## 2-atom Nb cluster on CH3-terminated Si(111), with one CH3 per top-layer Si atom
r²SCAN+rVV10 results
remark: this method missed its lab check; reactions weren't searched for, so a lower one may exist
energy of the surface-bond-breaking configuration relative to the lowest-energy intact configuration: -3.70 eV